First-principles data

FeNiAl2 [P4/mmm] by r2SCAN => free-carrier plasma frequency 3.53 eV, root-mean-square Fermi velocity 3.26 ×10⁵ m/s, product of electrical resistivity ρ and carrier mean free path λ 14.4 ×10⁻¹⁶ Ω m², minimum plasma frequency 2.58 eV, largest principal plasma frequency 3.92 eV, ρ × λ (best axis) 11.5 ×10⁻¹⁶ Ω m²
Ta3Nb3Ir2 [Pmm2] by r2SCAN => free-carrier plasma frequency 3.97 eV, root-mean-square Fermi velocity 5.07 ×10⁵ m/s, product of electrical resistivity ρ and carrier mean free path λ 16.5 ×10⁻¹⁶ Ω m², minimum plasma frequency 3.93 eV, largest principal plasma frequency 4.00 eV, ρ × λ (best axis) 16.1 ×10⁻¹⁶ Ω m²
Mg2HfPd9 [P4/mmm] by r2SCAN => free-carrier plasma frequency 4.49 eV, root-mean-square Fermi velocity 3.79 ×10⁵ m/s, product of electrical resistivity ρ and carrier mean free path λ 11.4 ×10⁻¹⁶ Ω m², minimum plasma frequency 3.80 eV, largest principal plasma frequency 4.79 eV, ρ × λ (best axis) 10.4 ×10⁻¹⁶ Ω m²
Zr2V2GeSi [P4mm] by r2SCAN => free-carrier plasma frequency 3.20 eV, root-mean-square Fermi velocity 3.93 ×10⁵ m/s, product of electrical resistivity ρ and carrier mean free path λ 20.0 ×10⁻¹⁶ Ω m², minimum plasma frequency 2.07 eV, largest principal plasma frequency 3.64 eV, ρ × λ (best axis) 15.6 ×10⁻¹⁶ Ω m²
Sr2AgAl3Ge4 [P-4m2] by r2SCAN => free-carrier plasma frequency 4.45 eV, root-mean-square Fermi velocity 8.99 ×10⁵ m/s, product of electrical resistivity ρ and carrier mean free path λ 28.1 ×10⁻¹⁶ Ω m², minimum plasma frequency 1.43 eV, largest principal plasma frequency 5.36 eV, ρ × λ (best axis) 20.7 ×10⁻¹⁶ Ω m²
VNi9Al2 [P4/mmm] by r2SCAN => free-carrier plasma frequency 2.35 eV, root-mean-square Fermi velocity 2.12 ×10⁵ m/s, product of electrical resistivity ρ and carrier mean free path λ 24.7 ×10⁻¹⁶ Ω m², minimum plasma frequency 1.96 eV, largest principal plasma frequency 2.53 eV, ρ × λ (best axis) 21.8 ×10⁻¹⁶ Ω m²
Ni9AlSb2 [P4/mmm] by r2SCAN => free-carrier plasma frequency 2.39 eV, root-mean-square Fermi velocity 2.74 ×10⁵ m/s, product of electrical resistivity ρ and carrier mean free path λ 24.9 ×10⁻¹⁶ Ω m², minimum plasma frequency 1.87 eV, largest principal plasma frequency 2.61 eV, ρ × λ (best axis) 21.1 ×10⁻¹⁶ Ω m²
Cu5AlGe [P4/mmm] by r2SCAN => free-carrier plasma frequency 7.88 eV, root-mean-square Fermi velocity 10.3 ×10⁵ m/s, product of electrical resistivity ρ and carrier mean free path λ 8.36 ×10⁻¹⁶ Ω m², minimum plasma frequency 7.39 eV, largest principal plasma frequency 8.12 eV, ρ × λ (best axis) 7.89 ×10⁻¹⁶ Ω m²
PtTe2I [C2/m] by r2SCAN+rVV10 => free-carrier plasma frequency 4.37 eV, root-mean-square Fermi velocity 6.83 ×10⁵ m/s, product of electrical resistivity ρ and carrier mean free path λ 18.7 ×10⁻¹⁶ Ω m², minimum plasma frequency 3.98 eV, largest principal plasma frequency 4.59 eV, ρ × λ (best axis) 17.2 ×10⁻¹⁶ Ω m²
Hf3NiPd3As4 [Pm] by r2SCAN => free-carrier plasma frequency 1.02 eV, root-mean-square Fermi velocity 3.05 ×10⁵ m/s, product of electrical resistivity ρ and carrier mean free path λ 148 ×10⁻¹⁶ Ω m², minimum plasma frequency 0.81 eV, largest principal plasma frequency 1.17 eV, ρ × λ (best axis) 103 ×10⁻¹⁶ Ω m²
SrAgGa2Al [I-4m2] by r2SCAN => free-carrier plasma frequency 5.31 eV, root-mean-square Fermi velocity 8.51 ×10⁵ m/s, product of electrical resistivity ρ and carrier mean free path λ 15.1 ×10⁻¹⁶ Ω m², minimum plasma frequency 5.12 eV, largest principal plasma frequency 5.67 eV, ρ × λ (best axis) 13.5 ×10⁻¹⁶ Ω m²
Ga2Al3 [R-3m] by r2SCAN => free-carrier plasma frequency 11.66 eV, root-mean-square Fermi velocity 15.0 ×10⁵ m/s, product of electrical resistivity ρ and carrier mean free path λ 5.72 ×10⁻¹⁶ Ω m², minimum plasma frequency 11.50 eV, largest principal plasma frequency 11.97 eV, ρ × λ (best axis) 5.61 ×10⁻¹⁶ Ω m²
SrCaRu2Si2 [P4mm] by r2SCAN => free-carrier plasma frequency 1.99 eV, root-mean-square Fermi velocity 3.21 ×10⁵ m/s, product of electrical resistivity ρ and carrier mean free path λ 42.2 ×10⁻¹⁶ Ω m², minimum plasma frequency 1.36 eV, largest principal plasma frequency 2.23 eV, ρ × λ (best axis) 34.1 ×10⁻¹⁶ Ω m²
Sr2Pt6GaGe [C2/m] by r2SCAN => free-carrier plasma frequency 3.18 eV, root-mean-square Fermi velocity 5.22 ×10⁵ m/s, product of electrical resistivity ρ and carrier mean free path λ 27.9 ×10⁻¹⁶ Ω m², minimum plasma frequency 2.38 eV, largest principal plasma frequency 3.65 eV, ρ × λ (best axis) 23.0 ×10⁻¹⁶ Ω m²
Ti3FeRh2Al3 [P-62m] by r2SCAN => free-carrier plasma frequency 2.36 eV, root-mean-square Fermi velocity 2.94 ×10⁵ m/s, product of electrical resistivity ρ and carrier mean free path λ 28.1 ×10⁻¹⁶ Ω m², minimum plasma frequency 1.99 eV, largest principal plasma frequency 2.96 eV, ρ × λ (best axis) 17.7 ×10⁻¹⁶ Ω m²
Y3Ga2Sn2 [Immm] by r2SCAN => free-carrier plasma frequency 3.24 eV, root-mean-square Fermi velocity 4.19 ×10⁵ m/s, product of electrical resistivity ρ and carrier mean free path λ 20.5 ×10⁻¹⁶ Ω m², minimum plasma frequency 2.62 eV, largest principal plasma frequency 3.96 eV, ρ × λ (best axis) 13.9 ×10⁻¹⁶ Ω m²